| Formula | Symmetry | System | Functional | Result |
|---|---|---|---|---|
| β-W | - | +2.4% (110) biaxial strain, out-of-plane dimension fixed | DFT-HSE06 | lowest zone-center optical phonon frequency (negative if imaginary) 87.84 cm⁻¹ |
| Na2InAlS4 | I-4 | - | r²SCAN+SOC | atomic volume 24.4 A^3/atom |